Na2LaBiTe4 [P2/m] was studied in r2SCAN+rVV10, where its enthalpy of formation equals -1.13 eV per atom.

NaInTeSe [Cc] was studied in r2SCAN+rVV10, where its electron effective mass m$_{n}$* (density of states) equals 0.22 m_e, its N$_{C}$ (300 K) equals 2.6e+18 per cm³, its splitting between the lowest and second-lowest conduction bands equals 0.65 eV, its effective hole mass equals 0.68 m_e, its DOS effective mass m*$_{DOS}$ (holes) equals 0.78 m_e and its valence band effective density of states N$_{v}$ at room temperature equals 1.7e+19 per cm³.

Within r²SCAN, CaAgIn4 [Cmcm] is found to have an unscreened free-carrier plasma energy ħω_p of 4.65 eV, a smallest principal value of unscreened ħω_p of 4.01 eV, a lowest plasmon energy ħω_pl of 11.15 eV, a −Re(ε)/Im(ε) at a wavelength of 633 nm of 0.74, a solar absorptance at zero transmittance of 26 % and a daylight transmittance of a 10 nm film of 17 %.

AcGa(PO4)2 [P-3] was studied in r²SCAN, where its closest P–O contact distance equals 1.53 Å, its closest Ga–O contact distance equals 1.95 Å and its closest Ac–O contact distance equals 2.77 Å.

Within r2SCAN+rVV10, Ni2MnS6 [C2/m] is found to have a bulk modulus B of 42 GPa.

SnBiSb [P3m1] was studied in r2SCAN+rVV10, where its unscreened free-carrier plasma energy ħω_p equals 9.75 eV, its smallest principal value of unscreened ħω_p equals 9.66 eV, its lowest plasmon energy ħω_pl equals 5.12 eV, its −Re(ε)/Im(ε) at a wavelength of 633 nm equals 4.2, its solar absorptance at zero transmittance equals 7 % and its daylight transmittance of a 10 nm film equals 20 %.

C$_{10}$H$_{8}$O$_{2}$ [P$\bar{1}$] was studied in r2SCAN+rVV10, where its mean Bader atomic volume of carbon equals 8.7 Å³, its mean Bader atomic volume of hydrogen equals 5.9 Å³ and its mean Bader atomic volume of oxygen equals 17.9 Å³.

Ag$_{6}$Zn$_{4}$Al [Cmcm] was studied in r²SCAN, where its R(450 nm) equals 73 %, its R(550 nm) equals 79 %, its R(633 nm) equals 82 % and its R(650 nm) equals 82 %.